Calculated properties

1. Fe2Pd4CuPt (Cmmm): vdW-DF-cx (remark: doubtful: it includes the strain energy of another functional's geometry) formation energy referenced to the I4/mmm phases of FePd2Cu and FePd2Pt 3.694 meV per atom